Crystal & Space group & Theory & Remark & Highest Γ-point phonon frequency [1/cm] \\
\hline
C$_{10}$H$_{12}$O$_{8}$ & P$\bar{1}$ & PET-OMat-S+D3(BJ) (machine-learned potential) & without LO-TO splitting & 3132 \\
Nb$_{5}$MnPt$_{4}$ & P4/mmm & PET-OMat-S (machine-learned potential) & without LO-TO splitting & 212 \\